Relaxed structures from a DFT study of Hg on Zn's site at the perfect basal screw dislocation in ZnO (P63mc)

They can include metastable forms and reference structures, such as a clean host or a free molecule. Learned potentials proposed many of the starting structures, and made any amorphous part.

The defect in the dipole's cell (HgO288Zn287), relaxed in r2SCAN:
576
Lattice="16.8602 -15.5683 1.6174 16.7856 15.5684 -1.618 0 0 12.941" pbc="T T T"
O 23.574 7.467 -0.687
Zn 10.488 8.072 -0.643
O 12.355 7.465 -0.464
Zn 21.717 8.106 -0.491
O 21.719 10.083 -0.473
Zn 12.359 10.679 -0.47
O 21.72 4.88 -0.399
Zn 12.361 5.491 -0.397
O 17.967 7.483 -0.392
Zn 16.098 8.1 -0.382
O 16.101 10.075 -0.384
Zn 17.968 10.7 -0.381
O 16.103 4.883 -0.306
Zn 17.969 5.509 -0.307
O 17.965 12.675 -0.301
Zn 16.094 13.292 -0.291
O 12.336 2.276 -0.187
Zn 21.72 2.905 -0.239
O 17.958 2.292 -0.143
Zn 16.091 2.911 -0.132
O 16.123 -0.305 0.131
Zn 17.983 0.327 0.131
O 21.768 -0.298 0.18
Zn 12.38 0.315 0.192
O 3.933 2.286 0.209
Zn 30.112 2.907 0.186
O 17.995 -2.897 0.306
Zn 16.126 -2.277 0.297
O 12.386 -2.908 0.379
Zn 21.752 -2.278 0.404
O 10.536 -0.304 0.41
O 26.341 2.245 0.378
Zn 23.603 0.35 0.481
Zn 7.712 2.862 0.461
Zn 10.529 -2.269 0.578
O 7.712 4.84 0.591
Zn 26.377 5.477 0.604
O 10.527 -5.498 0.673
Zn 23.612 -4.896 0.684
O 23.597 -2.92 0.671
Zn 24.517 8.096 0.929
O 27.359 -5.521 0.965
Zn 6.796 -4.857 0.959
O 6.789 -2.878 1.006
O 24.538 4.842 1.007
Zn 9.548 5.466 1.011
O 9.547 7.444 0.976
Zn 27.364 -2.287 1.073
Zn 24.557 2.87 1.115
O 20.774 7.483 1.123
O 13.299 10.063 1.147
Zn 20.776 10.7 1.145
Zn 4.926 -2.273 1.221
O 13.301 4.873 1.222
Zn 20.776 5.508 1.216
O 15.162 7.476 1.235
Zn 13.293 8.089 1.155
Zn 18.907 8.104 1.225
O 18.909 10.08 1.234
Zn 15.163 10.692 1.236
O 29.224 -2.917 1.252
O 27.4 -0.324 1.281
Zn 6.781 0.351 1.288
O 9.486 2.244 1.253
O 18.91 4.89 1.309
Zn 15.165 5.502 1.311
O 15.163 12.666 1.327
Zn 18.904 13.295 1.318
O 4.939 -0.299 1.433
O 20.759 2.283 1.382
Zn 13.284 2.905 1.433
O 32.963 -0.304 1.494
Zn 1.184 0.321 1.497
Zn 29.237 0.315 1.452
O 15.149 2.286 1.485
Zn 18.9 2.918 1.472
O 15.192 -13.283 1.749
O 18.943 -0.301 1.74
Zn 15.184 0.318 1.745
Zn 18.934 -12.654 1.755
O 13.325 -0.309 1.815
Zn 20.802 0.335 1.788
O 29.177 2.276 1.812
Zn 4.877 2.913 1.83
O 18.945 -10.681 1.92
Zn 15.204 -10.066 1.922
O 15.19 -2.901 1.916
Zn 18.935 -2.275 1.92
O 13.339 -10.693 2.013
Zn 20.811 -10.061 2.006
O 15.197 -8.091 2
Zn 18.943 -7.465 2.007
O 18.943 -5.489 2.003
Zn 15.196 -4.875 2.003
O 20.802 -2.893 2.023
Zn 13.322 -2.28 1.995
Zn 9.547 0.33 2.017
Zn 27.323 2.894 1.994
O 20.808 -8.088 2.109
Zn 13.329 -7.474 2.083
O 13.331 -5.5 2.097
Zn 20.811 -4.87 2.094
O 24.63 -0.3 2.085
O 6.709 2.251 2.053
O 9.572 -2.889 2.199
O 27.33 4.858 2.223
Zn 6.76 5.471 2.215
O 9.582 -8.113 2.264
Zn 24.554 -7.494 2.308
O 24.561 -5.515 2.296
Zn 9.587 -4.865 2.287
Zn 24.57 -2.27 2.265
O 23.576 7.46 2.543
O 7.733 -5.493 2.577
Zn 26.414 -4.884 2.58
Zn 7.742 -2.25 2.631
O 10.504 4.851 2.628
Zn 23.583 5.481 2.618
Zn 10.486 8.082 2.592
O 26.403 -2.91 2.681
Zn 21.719 8.1 2.741
O 3.985 -2.891 2.837
O 23.532 2.24 2.752
O 21.717 4.887 2.835
Zn 12.359 5.493 2.839
O 12.352 7.467 2.772
O 17.968 7.484 2.842
O 21.72 10.079 2.76
Zn 12.355 10.682 2.765
Zn 30.154 -2.283 2.874
O 7.79 -0.277 2.864
Zn 26.381 0.319 2.892
Zn 10.481 2.891 2.873
O 16.103 4.882 2.929
Zn 17.969 5.51 2.925
Zn 16.098 8.1 2.853
O 16.102 10.075 2.852
Zn 17.97 10.699 2.853
O 17.968 12.673 2.934
Zn 16.098 13.291 2.946
O 12.335 2.276 3.048
Zn 21.704 2.915 2.998
O 2.13 -0.3 3.111
O 30.172 -0.313 3.065
Zn 3.992 0.335 3.058
Zn 32.03 0.316 3.119
O 17.957 2.29 3.087
Zn 16.091 2.911 3.102
O 17.998 -13.281 3.371
Zn 16.133 -12.659 3.366
O 16.131 -0.303 3.361
O 21.755 -0.299 3.412
Zn 12.377 0.315 3.427
Zn 17.995 0.324 3.352
O 3.933 2.286 3.445
Zn 30.12 2.908 3.428
O 16.141 -10.687 3.54
Zn 18.007 -10.06 3.537
O 17.995 -2.895 3.538
Zn 16.126 -2.276 3.531
O 21.752 -10.683 3.622
Zn 12.4 -10.071 3.632
O 18.004 -8.086 3.625
Zn 16.135 -7.468 3.616
O 16.136 -5.493 3.621
Zn 18.004 -4.87 3.619
O 12.384 -2.909 3.614
Zn 21.748 -2.275 3.636
O 10.534 -0.304 3.645
Zn 23.593 0.357 3.615
O 26.32 2.246 3.603
O 12.388 -8.097 3.701
Zn 21.755 -7.473 3.723
O 21.755 -5.495 3.71
Zn 12.39 -4.882 3.713
Zn 7.712 2.862 3.697
Zn 10.529 -2.268 3.813
O 7.713 4.839 3.828
Zn 26.375 5.48 3.839
O 23.61 -8.118 3.926
Zn 10.523 -7.478 3.883
O 10.526 -5.501 3.907
Zn 23.617 -4.868 3.908
O 23.603 -2.892 3.88
O 27.354 -5.51 4.196
Zn 6.794 -4.856 4.194
O 6.788 -2.877 4.242
O 24.535 4.849 4.237
Zn 9.548 5.471 4.246
O 9.545 7.449 4.209
Zn 24.516 8.097 4.161
Zn 27.355 -2.273 4.301
Zn 24.54 2.874 4.339
Zn 20.772 5.514 4.449
O 20.772 7.488 4.356
Zn 13.291 8.091 4.389
O 13.297 10.065 4.38
Zn 20.777 10.7 4.378
O 29.213 -2.913 4.486
Zn 4.926 -2.272 4.457
O 27.372 -0.311 4.49
Zn 6.782 0.351 4.524
O 9.486 2.243 4.49
O 13.299 4.874 4.457
O 18.906 4.892 4.544
Zn 15.164 5.503 4.545
O 15.161 7.477 4.47
Zn 18.905 8.106 4.46
O 18.909 10.081 4.47
Zn 15.162 10.693 4.471
O 20.75 2.289 4.617
O 15.162 12.667 4.561
Zn 18.905 13.296 4.554
O 4.939 -0.298 4.669
O 32.975 -0.305 4.731
Zn 1.192 0.323 4.733
Zn 29.214 0.313 4.681
O 15.147 2.286 4.717
Zn 13.282 2.907 4.667
Zn 18.892 2.919 4.705
O 15.199 -13.283 4.987
Zn 18.935 -12.653 4.989
O 13.323 -0.309 5.047
O 18.938 -0.3 4.97
Zn 15.182 0.318 4.972
Zn 20.797 0.339 5.013
O 29.17 2.277 5.044
O 15.189 -2.901 5.148
Zn 4.878 2.916 5.065
O 13.341 -10.692 5.25
O 18.946 -10.681 5.154
Zn 15.206 -10.065 5.157
Zn 20.811 -10.06 5.239
O 15.198 -8.091 5.234
Zn 18.943 -7.465 5.241
O 18.944 -5.49 5.236
Zn 15.196 -4.875 5.237
Zn 13.321 -2.28 5.229
Zn 18.934 -2.274 5.154
O 24.617 -0.283 5.233
Zn 27.314 2.891 5.218
O 20.808 -8.087 5.34
Zn 13.33 -7.474 5.318
O 13.331 -5.5 5.332
Zn 20.812 -4.87 5.326
O 20.8 -2.893 5.253
Zn 9.547 0.33 5.254
O 6.708 2.251 5.289
O 9.573 -2.889 5.434
Zn 6.762 5.474 5.449
O 9.582 -8.11 5.499
Zn 24.553 -7.483 5.54
O 24.558 -5.505 5.523
Zn 9.587 -4.865 5.521
Zn 24.562 -2.25 5.484
O 27.331 4.857 5.455
O 7.733 -5.492 5.81
Zn 26.41 -4.87 5.812
Zn 23.578 5.494 5.845
O 23.573 7.471 5.775
Zn 10.485 8.087 5.824
O 26.393 -2.895 5.913
Zn 7.742 -2.25 5.867
O 10.505 4.853 5.863
O 23.526 2.26 5.974
O 12.35 7.47 6.007
Zn 21.716 8.106 5.975
O 21.719 10.084 5.996
Zn 12.355 10.684 5.998
O 3.986 -2.891 6.072
Zn 30.153 -2.281 6.104
O 7.791 -0.277 6.1
Zn 26.361 0.314 6.116
Zn 10.482 2.892 6.109
O 21.713 4.897 6.069
Zn 12.359 5.495 6.075
O 17.966 7.486 6.077
Zn 16.096 8.101 6.088
O 16.102 10.076 6.087
Zn 17.969 10.701 6.088
Zn 21.697 2.925 6.231
O 16.099 4.884 6.163
Zn 17.964 5.513 6.159
O 17.966 12.676 6.169
Zn 16.096 13.293 6.18
O 2.132 -0.3 6.349
O 30.178 -0.311 6.284
Zn 3.994 0.336 6.295
Zn 32.034 0.319 6.348
O 12.337 2.275 6.284
O 17.947 2.291 6.319
Zn 16.082 2.913 6.336
O 18.001 -13.279 6.608
Zn 16.137 -12.657 6.603
O 16.117 -0.306 6.591
O 21.749 -0.294 6.636
Zn 17.977 0.325 6.573
Zn 12.38 0.315 6.663
O 3.935 2.287 6.681
Zn 30.117 2.911 6.657
O 16.143 -10.685 6.776
Zn 18.009 -10.061 6.772
O 17.992 -2.899 6.769
Zn 16.124 -2.277 6.764
Zn 23.586 0.376 6.786
O 26.321 2.248 6.832
O 21.753 -10.679 6.858
Zn 12.399 -10.069 6.865
O 12.388 -8.095 6.935
O 18.003 -8.087 6.858
Zn 16.135 -7.468 6.852
O 16.134 -5.494 6.856
O 21.757 -5.502 6.939
Zn 12.391 -4.88 6.948
Zn 18.003 -4.872 6.852
O 12.386 -2.907 6.85
Zn 21.742 -2.269 6.868
O 10.536 -0.304 6.882
Zn 7.712 2.863 6.932
Zn 21.757 -7.478 6.955
Zn 10.529 -2.269 7.049
Zn 10.525 -7.472 7.115
O 10.527 -5.495 7.141
Zn 23.614 -4.863 7.135
O 23.598 -2.887 7.1
O 7.713 4.84 7.063
Zn 26.383 5.496 7.069
O 23.614 -8.115 7.16
O 27.351 -5.504 7.427
Zn 6.796 -4.858 7.43
O 9.542 7.451 7.441
Zn 24.513 8.091 7.4
O 6.789 -2.878 7.477
Zn 27.36 -2.267 7.529
Zn 24.551 2.909 7.54
O 24.542 4.885 7.459
Zn 9.547 5.472 7.479
O 20.769 7.496 7.591
Zn 13.292 8.093 7.624
O 13.297 10.067 7.614
Zn 20.777 10.698 7.616
O 29.215 -2.912 7.718
Zn 4.926 -2.274 7.693
O 27.409 -0.304 7.691
O 9.486 2.244 7.725
O 13.301 4.873 7.692
Zn 20.765 5.523 7.681
O 15.161 7.477 7.706
Zn 18.902 8.109 7.696
O 18.907 10.084 7.705
Zn 15.162 10.695 7.706
Zn 6.782 0.351 7.76
O 20.734 2.295 7.842
O 18.901 4.894 7.777
Zn 15.165 5.503 7.783
O 15.16 12.669 7.795
Zn 18.904 13.296 7.789
O 4.939 -0.299 7.905
Zn 29.24 0.324 7.903
Zn 13.285 2.905 7.904
Zn 18.876 2.923 7.937
O 32.97 -0.303 7.967
Zn 1.189 0.323 7.968
O 15.15 2.286 7.957
O 15.195 -13.281 8.221
Zn 18.937 -12.651 8.226
O 18.901 -0.307 8.192
Zn 15.188 0.316 8.213
Zn 20.757 0.346 8.215
O 13.327 -0.308 8.284
O 24.7 -0.283 8.324
O 29.168 2.284 8.278
Zn 4.878 2.917 8.3
O 18.947 -10.678 8.39
Zn 15.206 -10.064 8.393
O 15.192 -2.901 8.386
Zn 18.932 -2.276 8.384
Zn 27.313 2.906 8.445
O 13.34 -10.69 8.484
Zn 20.813 -10.056 8.476
O 15.198 -8.09 8.47
Zn 18.94 -7.471 8.477
O 18.937 -5.497 8.472
Zn 15.197 -4.875 8.473
O 20.79 -2.922 8.469
Zn 13.324 -2.279 8.466
Zn 9.548 0.33 8.49
O 6.709 2.251 8.524
O 20.811 -8.081 8.578
Zn 13.329 -7.473 8.553
O 13.332 -5.499 8.568
Zn 20.807 -4.893 8.552
O 9.586 -8.097 8.733
O 9.573 -2.89 8.67
Zn 24.569 -2.236 8.691
O 27.328 4.865 8.689
Zn 6.762 5.478 8.683
Zn 24.552 -7.475 8.774
O 24.555 -5.493 8.756
Zn 9.586 -4.867 8.757
O 7.732 -5.496 9.047
Zn 26.411 -4.864 9.045
O 23.574 7.458 9.015
O 26.394 -2.887 9.143
Zn 7.742 -2.25 9.102
O 10.504 4.855 9.097
Zn 23.577 5.471 9.084
Zn 10.488 8.079 9.054
O 23.526 2.422 9.162
O 12.352 7.466 9.241
Zn 21.718 8.097 9.213
O 21.719 10.078 9.232
Zn 12.355 10.69 9.231
O 3.985 -2.892 9.307
Zn 30.151 -2.279 9.336
O 7.791 -0.277 9.336
Zn 26.402 0.347 9.289
Zn 10.482 2.893 9.343
O 21.698 4.916 9.305
Zn 12.36 5.492 9.31
O 17.967 7.485 9.314
Zn 16.097 8.102 9.324
O 16.101 10.076 9.322
Zn 17.968 10.701 9.324
O 16.104 4.881 9.4
Zn 17.97 5.511 9.4
O 17.965 12.676 9.404
Zn 16.095 13.292 9.415
O 30.17 -0.308 9.522
Zn 3.993 0.335 9.53
O 12.336 2.276 9.519
Zn 21.67 2.941 9.455
O 2.13 -0.3 9.584
Zn 32.029 0.318 9.586
O 17.958 2.287 9.564
Zn 16.092 2.909 9.575
O 18 -13.279 9.842
Zn 16.134 -12.657 9.838
O 21.56 -0.368 9.85
O 16.127 -0.304 9.833
Zn 17.995 0.318 9.824
Zn 12.381 0.315 9.898
O 3.934 2.287 9.915
Zn 30.114 2.91 9.895
O 16.141 -10.686 10.011
Zn 18.008 -10.061 10.008
O 18 -2.896 10.009
Zn 16.129 -2.277 10.001
O 21.754 -10.679 10.092
Zn 12.401 -10.068 10.102
O 18.003 -8.088 10.096
Zn 16.134 -7.467 10.088
O 16.136 -5.493 10.092
Zn 18.004 -4.871 10.088
O 12.387 -2.906 10.085
Zn 21.717 -2.32 10.094
O 10.537 -0.304 10.117
O 26.317 2.253 10.064
O 12.389 -8.094 10.172
Zn 21.757 -7.467 10.193
O 21.759 -5.484 10.181
Zn 12.392 -4.879 10.184
Zn 7.712 2.864 10.166
O 23.613 -2.85 10.341
Zn 10.53 -2.269 10.284
Hg 23.63 0.336 10.272
O 7.713 4.842 10.296
Zn 26.38 5.491 10.308
O 23.613 -8.11 10.392
Zn 10.525 -7.471 10.354
O 10.528 -5.494 10.378
Zn 23.619 -4.847 10.367
Zn 24.512 8.091 10.632
O 27.356 -5.512 10.652
Zn 6.794 -4.859 10.665
O 6.788 -2.879 10.712
O 24.539 4.877 10.719
Zn 9.547 5.474 10.714
O 9.544 7.454 10.676
Zn 27.352 -2.263 10.767
Zn 24.539 2.91 10.796
O 20.771 7.492 10.833
O 13.295 10.066 10.847
Zn 20.777 10.699 10.849
Zn 4.926 -2.273 10.928
O 27.362 -0.295 10.922
O 13.302 4.872 10.926
Zn 20.772 5.519 10.932
O 15.161 7.477 10.94
Zn 13.292 8.092 10.858
Zn 18.904 8.108 10.932
O 18.907 10.083 10.94
Zn 15.16 10.694 10.941
O 29.212 -2.905 10.951
Zn 6.781 0.352 10.994
O 9.486 2.244 10.959
O 18.908 4.888 11.017
Zn 15.166 5.502 11.017
O 15.159 12.668 11.03
Zn 18.903 13.295 11.024
O 4.939 -0.299 11.14
Zn 29.215 0.316 11.135
O 20.762 2.282 11.09
Zn 13.286 2.904 11.138
O 32.966 -0.304 11.203
Zn 1.186 0.321 11.204
O 15.151 2.285 11.192
Zn 18.899 2.915 11.179
Zn 15.189 0.316 11.449
O 15.194 -13.281 11.456
Zn 18.935 -12.652 11.461
O 13.328 -0.308 11.52
O 18.912 -0.303 11.461
Zn 20.77 0.332 11.51
O 29.164 2.277 11.512
Zn 4.877 2.917 11.535
O 18.946 -10.68 11.626
Zn 15.205 -10.065 11.629
O 15.192 -2.9 11.621
Zn 18.934 -2.276 11.628
O 13.339 -10.691 11.72
Zn 20.812 -10.058 11.709
O 15.198 -8.09 11.706
Zn 18.941 -7.468 11.712
O 18.941 -5.492 11.708
Zn 15.197 -4.874 11.709
O 20.8 -2.905 11.739
Zn 13.324 -2.279 11.701
Zn 9.548 0.33 11.724
Zn 27.307 2.893 11.684
O 20.809 -8.084 11.809
Zn 13.329 -7.474 11.79
O 13.332 -5.499 11.804
Zn 20.81 -4.883 11.804
O 6.708 2.252 11.758
O 9.572 -2.89 11.905
O 27.327 4.856 11.925
Zn 6.761 5.475 11.918
O 9.584 -8.102 11.97
Zn 24.551 -7.477 12.007
O 24.555 -5.492 11.989
Zn 9.585 -4.867 11.993
Zn 24.587 -2.365 11.999
O 24.731 -0.408 12.016
O 7.732 -5.496 12.282
Zn 26.428 -4.906 12.284
Zn 7.742 -2.25 12.336
O 10.504 4.854 12.331
Zn 23.582 5.49 12.334
O 26.438 -2.936 12.386
O 3.984 -2.892 12.542
O 23.552 2.224 12.47
Zn 30.149 -2.281 12.573
O 7.791 -0.277 12.57
Zn 26.461 0.323 12.618
Zn 10.482 2.892 12.577
O 2.129 -0.3 12.818
O 30.157 -0.309 12.754
Zn 3.991 0.335 12.764
Zn 32.021 0.316 12.819
O 17.998 -13.28 13.077
Zn 16.134 -12.658 13.073
O 16.142 -10.686 13.246
Zn 18.008 -10.06 13.244
O 21.752 -10.679 13.327
Zn 12.397 -10.071 13.338
O 18.004 -8.086 13.332
Zn 16.135 -7.468 13.323
O 16.136 -5.494 13.328
Zn 18.003 -4.871 13.325
O 12.387 -8.096 13.407
Zn 21.752 -7.482 13.43
O 21.749 -5.505 13.42
Zn 12.39 -4.881 13.419
O 23.614 -8.113 13.627
Zn 10.523 -7.475 13.591
